PET-OMat-S (machine-learned potential) gives a tetragonal Sc2NiAl4Ge2(001) slab [I4/mmm] (9.3 Å film) a surface energy of 0.89 J/m². TASK gives a Ca-for-Ta substitution in tetragonal TaMoN [P4/nmm] (1 in 8) an average DOS within approximately ±0.4 eV of the Fermi level of 0.230 states/eV per atom. r2SCAN meta-GGA gives a neutral vacancy on the Zr sublattice (site 1 of 2) in tetragonal Zr3TiN4 [I4/mmm] (32-atom cell, from the pure elements) a defect formation energy of 3.16 eV. PET-OMat-S (machine-learned potential) predicts that triclinic TiNbTa8Mo2 [P-1] has a formation energy from the elements of -0.05 eV atom⁻¹.